Computed values

amorphous InGaZnO4 cooled from the melt at 270 K/ps, O atom (bonded to 1 In, 2 Ga and 1 Zn at 1.94 to 2.26 Å), quenched structure 4, no defects by r²SCAN (remark: such values missed their lab check; a learned potential made the glass) => ¹⁷O quadrupole coupling C_Q (eQV_zz/h) -2.07 MHz, quadrupolar asymmetry parameter η_Q 0.18